Computed values

With PET-MAD (a learned potential, unrelaxed), we obtain for Se for Si in plane 1 (site 3, with 2 Ti and 3 Si as neighbours) at a contact of amorphous Ti0.50Si0.50 on Si, sample 10 an E_seg relative to the bulk of -0.892 eV.